Computed values

Calculations on the threading mixed (a+c) dislocation in InN [P63mc] (Burgers vector 1/3⟨11-23⟩, line along [0001], glide plane (1-100), core structure: 5/7 ring, dipole array with cores 21 Å apart) with HSE06 on r2SCAN geometries (remark: not checked against measurements; the cell has little or no gap, so it may not be converged; an electronic state is unsure) yield a dislocation energy per unit length, including core and elastic contributions of 2.856 eV/Å.